First-principles data

At the rev-vdW-DF2 level, breakdown of CH2C(C)C already adsorbed on ruthenium (0001) into CH2CC* and adsorbed C shows a dTS(C–C) of the breaking bond of 1.89 angstrom, an abs(ν_imag) at the TS, rigid slab of 343 cm⁻¹, a q_Bader(ads) at the TS of -1.02 e and a ZPE correction to the forward barrier of -0.04 eV.